At the LDA level, InRu₂W (P4/mmm, #123) shows a ρ0λ within the basal plane of 7.957 10⁻¹⁶ Ω m² and an out-of-plane (c-axis) ρλ product of 7.436 10⁻¹⁶ Ω m².

According to r²SCAN, Cu₂AgMg (P4/mmm, #123) has a ρ0λ within the basal plane of 7.705 10⁻¹⁶ Ω m² and an out-of-plane (c-axis) ρλ product of 8.021 10⁻¹⁶ Ω m².

At the r²SCAN level, VAgZn2 (P4/mmm) (on the lattice of VAgAl2) shows a ρ0λ within the basal plane of 11.86 10⁻¹⁶ Ω m² and an out-of-plane (c-axis) ρλ product of 14.36 10⁻¹⁶ Ω m².

At the PBEsol level, Ga₂Pt₂LaSr (P3̄m1, #164) shows a ρ0λ within the basal plane of 12.93 10⁻¹⁶ Ω m², an out-of-plane (c-axis) ρλ product of 17.76 10⁻¹⁶ Ω m², a Hill-averaged Poisson ratio of 0.372, a longitudinal wave velocity of the polycrystalline aggregate of 3.380 km s⁻¹, a vt (polycrystal) of 1.525 km s⁻¹ and a θD^el of 180.7 K.

According to r²SCAN, PdMoTiHf (P4mm, #99) has a ρ0λ within the basal plane of 10.92 10⁻¹⁶ Ω m² and an out-of-plane (c-axis) ρλ product of 19.25 10⁻¹⁶ Ω m².

At the PBEsol level, Zr₂CO (R3̄m, #166) (-0.5% [0001] uniaxial strain) shows a ρ0λ within the basal plane of 8.842 10⁻¹⁶ Ω m², an out-of-plane (c-axis) ρλ product of 21.96 10⁻¹⁶ Ω m², a strain energy of 0.238 meV/atom and a stress along the uniaxial loading direction (positive for tension) of -1.197 GPa.

At the PBEsol level, SrPt3Ag2 (P6/mmm) shows a ρ0λ within the basal plane of 16.56 10⁻¹⁶ Ω m², an out-of-plane (c-axis) ρλ product of 21.59 10⁻¹⁶ Ω m², a Hill-averaged Poisson ratio of 0.310, a longitudinal wave velocity of the polycrystalline aggregate of 4.131 km s⁻¹, a vt (polycrystal) of 2.167 km s⁻¹ and a θD^el of 270.1 K.

According to PBEsol, LaNa₂Ba (P4/mmm, #123) (constrained to the BaCa₂La lattice) has a ρ0λ within the basal plane of 13.22 10⁻¹⁶ Ω m² and an out-of-plane (c-axis) ρλ product of 26.52 10⁻¹⁶ Ω m².

At the PBEsol level, SrRuIrSi2 (I-4m2) shows a ρ0λ within the basal plane of 19.85 10⁻¹⁶ Ω m², an out-of-plane (c-axis) ρλ product of 11.45 10⁻¹⁶ Ω m², a Hill-averaged Poisson ratio of 0.207, a longitudinal wave velocity of the polycrystalline aggregate of 5.150 km s⁻¹, a vt (polycrystal) of 3.130 km s⁻¹ and a θD^el of 396.0 K.

At the PBEsol level, Ga₃Zn₂Sr (P6/mmm, #191) shows a ρ0λ within the basal plane of 10.20 10⁻¹⁶ Ω m², an out-of-plane (c-axis) ρλ product of 10.12 10⁻¹⁶ Ω m², a Hill-averaged Poisson ratio of 0.313, a longitudinal wave velocity of the polycrystalline aggregate of 3.856 km s⁻¹, a vt (polycrystal) of 2.011 km s⁻¹ and a θD^el of 250.2 K.

At the PBEsol level, ZnCo₂ScGe₂ (P3̄m1, #164) shows a ρ0λ within the basal plane of 10.73 10⁻¹⁶ Ω m², an out-of-plane (c-axis) ρλ product of 18.28 10⁻¹⁶ Ω m², a Hill-averaged Poisson ratio of 0.304, a longitudinal wave velocity of the polycrystalline aggregate of 5.384 km s⁻¹, a vt (polycrystal) of 2.858 km s⁻¹ and a θD^el of 394.4 K.

According to PBEsol, Pt₃CaB₂ (P6/mmm, #191) has a ρ0λ within the basal plane of 21.41 10⁻¹⁶ Ω m², an out-of-plane (c-axis) ρλ product of 7.647 10⁻¹⁶ Ω m², a Hill-averaged Poisson ratio of 0.289, a longitudinal wave velocity of the polycrystalline aggregate of 5.154 km s⁻¹, a vt (polycrystal) of 2.805 km s⁻¹ and a θD^el of 388.8 K.

At the PBEsol level, SnLaCd (P6₃/mmc, #194) shows a ρ0λ within the basal plane of 27.19 10⁻¹⁶ Ω m², an out-of-plane (c-axis) ρλ product of 13.16 10⁻¹⁶ Ω m², a Hill-averaged Poisson ratio of 0.253, a longitudinal wave velocity of the polycrystalline aggregate of 3.779 km s⁻¹, a vt (polycrystal) of 2.173 km s⁻¹ and a θD^el of 240.5 K.

At the r²SCAN level, NiVTi (I4mm, #107) shows a ρ0λ within the basal plane of 8.888 10⁻¹⁶ Ω m² and an out-of-plane (c-axis) ρλ product of 8.784 10⁻¹⁶ Ω m².

According to r²SCAN, InSr₃ (P4/mmm, #123) has a ρ0λ within the basal plane of 23.43 10⁻¹⁶ Ω m² and an out-of-plane (c-axis) ρλ product of 16.02 10⁻¹⁶ Ω m².

According to r²SCAN, CuCdZr (P6̄m2, #187) has a ρ0λ within the basal plane of 30.19 10⁻¹⁶ Ω m² and an out-of-plane (c-axis) ρλ product of 5.898 10⁻¹⁶ Ω m².

According to r²SCAN, VNiGa (I4mm) (on the lattice of VRuGa) has a ρ0λ within the basal plane of 8.827 10⁻¹⁶ Ω m² and an out-of-plane (c-axis) ρλ product of 10.34 10⁻¹⁶ Ω m².

According to r²SCAN, NiAs-type TiAs (P63/mmc) (at 4 GPa) has a ρ0λ within the basal plane of 16.95 10⁻¹⁶ Ω m² and an out-of-plane (c-axis) ρλ product of 9.017 10⁻¹⁶ Ω m².

According to PBEsol, PdCoHf₂Ge₂ (P3m1, #156) has a ρ0λ within the basal plane of 17.85 10⁻¹⁶ Ω m², a Hill-averaged Poisson ratio of 0.321, a longitudinal wave velocity of the polycrystalline aggregate of 4.680 km s⁻¹, a vt (polycrystal) of 2.402 km s⁻¹ and a θD^el of 317.5 K.

According to LDA, V2AlC (R3m) has a ρ0λ within the basal plane of 8.832 10⁻¹⁶ Ω m² and an out-of-plane (c-axis) ρλ product of 33.84 10⁻¹⁶ Ω m².

At the PBEsol level, Ta₂CO (P3m1, #156) (constrained to the Ta₂CN lattice) shows a ρ0λ within the basal plane of 39.63 10⁻¹⁶ Ω m² and an out-of-plane (c-axis) ρλ product of 53.46 10⁻¹⁶ Ω m².

At the PBEsol level, ZrSi₂Ge (I4/mmm, #139) (constrained to the ZrGa₂Ge lattice) shows a ρ0λ within the basal plane of 8.729 10⁻¹⁶ Ω m² and an out-of-plane (c-axis) ρλ product of 9.391 10⁻¹⁶ Ω m².

At the PBEsol level, Nb (columbium) (+1.5% uniaxial deformation along [001], cell otherwise fixed) shows a ρ0λ within the basal plane of 3.856 10⁻¹⁶ Ω m², an out-of-plane (c-axis) ρλ product of 3.925 10⁻¹⁶ Ω m², a strain energy of 3.367 meV/atom and a stress along the uniaxial loading direction (positive for tension) of 3.816 GPa.

At the r²SCAN level, AlCoTi (I4mm, #107) (-0.5% [001] uniaxial strain) shows a ρ0λ within the basal plane of 12.30 10⁻¹⁶ Ω m² and an out-of-plane (c-axis) ρλ product of 14.39 10⁻¹⁶ Ω m².